First-principles data

CuN3PSc [Cc]
functional: hybrid DFT (HSE06)
formation enthalpy: -0.81 eV/atom

Nb3O7 [I-4m2]
functional: DFT (r2SCAN)
formation enthalpy: -2.83 eV/atom